Lu2PdAg (P4/mmm), +1.5% uniaxial strain along [110]; HSE06 (remark: doubtful); average DOS within approximately ±0.2 eV of the Fermi level: 0.509 states/eV per atom; mean Fermi velocity ⟨v_F⟩: 7.365 10⁵ m/s